Calculated properties

compound; symmetry; functional; remark; enthalpy of formation [eV atom⁻¹]
BaPdO3; P63mc; PBEsol; -; -1.56
MgZrSe2; P6_3/mmc, No. 194; SG4; doubtful: it includes the strain energy of another functional's geometry; -1.28
Al7P4Sb3; R3, No. 146; revTPSS; -; -0.34
InGa3Se4; Cm; r²SCAN+D3(BJ); -; -0.66
Si8C2Sn5Ge; I-42m, No. 121; PBEsol; -; 0.46
orthorhombic CaNbO3; -; r²SCAN+D3(BJ); doubtful: it includes the strain energy of another functional's geometry; -3.10
Mo2AsP2; Cm, No. 8; PBEsol; -; -0.47
Ag4AlGa3S8; C2, No. 5; PBEsol+D3; doubtful: it includes the strain energy of another functional's geometry; -0.71
MnNi6Ga; P-6m2; PBEsol; -; -0.17
HfTaGe; P4/nmm, No. 129; PET-OMat-S (machine-learned potential); -; -0.55
Fe3Ni5; Cmmm, No. 65; HSE06; -; -0.20
YbZn11; I4_1/amd, No. 141; HSE06; -; -0.17